Simulation summary

Within LAK with a full core hole on r2SCAN geometries, an O atom (neighbours In at 2.11 Å (which has 5 O), In at 2.15 Å (6 O), In at 2.31 Å (6 O)) in amorphous InGaZnO_x (In/Ga/Zn molar ratio 5/1/3) (quenched sample no. 1, free of defects, convolved with a 1 eV broadening function, energies calibrated on the observed peak of ZnO) (remark: such values missed their lab check; a learned potential made the glass) is found to have a photon energy at which the O K-edge absorption cross section first reaches 0.25 Mb of 531.28 eV, an O K-edge XAS centroid (528–548 eV) of 537.92 eV, a 1st peak energy in O K-XANES (of 2 peaks) of 532.9 eV and an energy position of oxygen K-edge XANES peak 2 of 2 of 536.0 eV. An O atom (of a hydroxyl; neighbours Zn at 1.95 Å (which has 4 O), Zn at 2.07 Å (4 O), In at 2.35 Å (6 O); H at 0.969 Å; 0.97 Å from the defect) at interstitial H (charge +1; as a hydroxyl; nearest metals Zn at 2.4 Å, Zn at 2.5 Å, In at 2.7 Å, Ga at 3.5 Å and In at 3.6 Å) in low-density a-InGaZnO<sub>4</sub> (ρ = 5.24 g/cm³) (1 eV smearing, energy calibration from the experimental ZnO peak position) was studied in r2SCAN with a full core hole (remark: such values missed their lab check; a learned potential made the glass), where its photon energy at which the O K-edge absorption cross section first reaches 0.25 Mb equals 533.62 eV, its O K-edge XAS centroid (528–548 eV) equals 539.07 eV and its O K-edge XAS peak position (only peak) equals 535.9 eV.